formula, theory, result
RuAl₂(001) (Fddd)/Sr₄P₂O(101) (I4/mmm) stack, r2SCAN+rVV10 with HSE06 band edges, valence band offset ΔE_v (positive if lower in Sr₄P₂O) 1.63 eV; conduction band offset ΔE_c (positive if lower in Sr₄P₂O) 0.320 eV
"K₂O(111) (Fm3̄m)/Si(110) (Fd3̄m) stack, fit 2", r2SCAN+rVV10 with HSE06 band edges, valence band offset ΔE_v (positive if lower in Si) -0.137 eV; conduction band offset ΔE_c (positive if lower in Si) 1.96 eV
ZnAl₂S₄(100) (Fd3̄m)/BiVO₄(010) (C2/c) stack, r2SCAN+rVV10 with HSE06 band edges, valence band offset ΔE_v (positive if lower in BiVO₄) 1.46 eV; conduction band offset ΔE_c (positive if lower in BiVO₄) 1.73 eV
BaWO₄(001) (I4₁/a)/BiSe₂(100) (C2/m) stack, r2SCAN+rVV10 with HSE06 band edges, valence band offset ΔE_v (positive if lower in BiSe₂) -2.89 eV; conduction band offset ΔE_c (positive if lower in BiSe₂) 2.38 eV
BN(0001) (P6₃/mmc)/Cu₂HgGeS₄(110) (I4̄2m) stack, r2SCAN+rVV10 with HSE06 band edges, valence band offset ΔE_v (positive if lower in Cu₂HgGeS₄) -0.695 eV; conduction band offset ΔE_c (positive if lower in Cu₂HgGeS₄) 3.74 eV
Ag₃AsS₄(010) (Pmn2₁)/CuGaSe₂(101) (I4̄2d) stack, r2SCAN+rVV10 with HSE06 band edges, valence band offset ΔE_v (positive if lower in CuGaSe₂) -0.612 eV; conduction band offset ΔE_c (positive if lower in CuGaSe₂) -0.387 eV
LaSF(001) (P4/nmm)/Ta₃N₅(001) (Cmcm) stack, r2SCAN+rVV10 with HSE06 band edges, valence band offset ΔE_v (positive if lower in Ta₃N₅) -1.37 eV; conduction band offset ΔE_c (positive if lower in Ta₃N₅) -1.25 eV
La₄Ti₃O₁₂(0001) (R3̄)/SiO₂(101̄0) (P3₂21) stack, r2SCAN+rVV10 with HSE06 band edges, valence band offset ΔE_v (positive if lower in SiO₂) 1.68 eV; conduction band offset ΔE_c (positive if lower in SiO₂) -1.69 eV
R-3 In6WO12(11-20) on I4/mmm Cs2HgO2(001), r2SCAN+rVV10 with HSE06 band edges, valence band offset ΔE_v (positive if lower in Cs₂HgO₂) -0.439 eV; conduction band offset ΔE_c (positive if lower in Cs₂HgO₂) -0.127 eV
"Fm-3m Mg2Sn(110) on P212121 Ag2SiO3(010), fit 2", r2SCAN+rVV10 with HSE06 band edges, valence band offset ΔE_v (positive if lower in Ag₂SiO₃) 1.89 eV; conduction band offset ΔE_c (positive if lower in Ag₂SiO₃) -0.0872 eV
CdTe(110) (F4̄3m)/BaCu₂Se₂(100) (Pnma) stack, r2SCAN+rVV10 with HSE06 band edges, valence band offset ΔE_v (positive if lower in BaCu₂Se₂) -0.121 eV; conduction band offset ΔE_c (positive if lower in BaCu₂Se₂) -0.520 eV
Lu₂SiO₅(201̄) (C2/c)/HfO₂(100) (P4₂/nmc) stack, r2SCAN+rVV10 with HSE06 band edges, valence band offset ΔE_v (positive if lower in HfO₂) -0.110 eV; conduction band offset ΔE_c (positive if lower in HfO₂) 0.102 eV
ScPdSb(110) (F4̄3m)/LuVO₄(100) (I4₁/amd) stack, r2SCAN+rVV10 with HSE06 band edges, valence band offset ΔE_v (positive if lower in LuVO₄) 4.00 eV; conduction band offset ΔE_c (positive if lower in LuVO₄) -0.0176 eV
"Rb₂S(111) (Fm3̄m)/MoTe₂(0001) (P6₃/mmc) stack, fit 2", r2SCAN+rVV10 with HSE06 band edges, valence band offset ΔE_v (positive if lower in MoTe₂) 0.517 eV; conduction band offset ΔE_c (positive if lower in MoTe₂) 2.27 eV
"CdAs₂(100) (I4₁22)/BaAgSb(112̄0) (P6₃/mmc) stack, fit 2", r2SCAN+rVV10 with HSE06 band edges, valence band offset ΔE_v (positive if lower in BaAgSb) -0.773 eV; conduction band offset ΔE_c (positive if lower in BaAgSb) -0.219 eV
LaScO₃(001) (Pnma)/PbS(110) (Fm3̄m) stack, r2SCAN+rVV10 with HSE06 band edges, valence band offset ΔE_v (positive if lower in PbS) -2.26 eV; conduction band offset ΔE_c (positive if lower in PbS) 3.14 eV